solid Fe(C8H18N3)2(tmeda) (C8H18N3 has SMILES CC(C)(C)N=N[N-]C(C)(C)C), C2/c phase, molecular solid, 2 formula units in each primitive cell by rev-vdW-DF2 → D_calc 1.155 g/cc, unique-axis lattice constant 16.579 Å